a free-standing (011) film of 5 cation layers cut from polar orthorhombic (Pmn21) HfO2, indexed on a 3.4 × 5.1 × 3.8 Å cell, with 1 HF taken up on each face per 43 Å² cell, faces named by its polarization as cut by LDA on r2SCAN+rVV10 geometries (remark: not checked against measurements; the film left that phase as it relaxed, and what it became depends on the search; rough, as the bare film leaves this phase) -> average adsorption energy E_ads per HF molecule, referenced to the clean slab (negative if favourable) -2.369 eV
free-standing (100) slab of tetragonal (P42/nmc) Hf0.5Zr0.5O2 with 8 cation layers, indexed on a 3.6 × 3.6 × 5.2 Å cell, Hf and Zr in alternate planes, with 1 HCl taken up on each face per 37 Å² cell by PBEsol on r2SCAN+rVV10 geometries (remark: not checked against measurements; the bare film is only metastable) -> average adsorption energy E_ads per HCl molecule, referenced to the clean slab (negative if favourable) -2.487 eV
a free-standing (011) film of 8 cation layers cut from polar orthorhombic (Pca21) ZrO2, polar axis c, with 2 × (F⁻ added on the positive face and O replaced by F on the negative face) per 38 Å² cell by PBEsol on r2SCAN+rVV10 geometries (remark: not checked against measurements; includes the effect of the field from its faces' net charge; the bare film is only metastable; it may have no barrier to the lower form; only metastable) -> ΔE_rxn per surface charge pair for bare slab + HF → modified slab + H2O -2.339 eV
isolated Al2O3(001) slab of 6 cation layers built from the θ phase (C2/m), indexed on a 11.8 × 2.9 × 5.6 Å cell, 2×1 cell, with 2 × (O replaced by 2 F) on each face per 34 Å² cell by one-shot HSE06 on r2SCAN+rVV10 orbitals and geometries (remark: not checked against measurements) -> ΔE_rxn per O exchanged for 2 F (clean-slab reference, HF consumed, H2O formed, negative if favored) -2.780 eV, ionisation potential shift relative to the clean slab (measured from the bulk valence band maximum, averaged over the two faces) 0.02 eV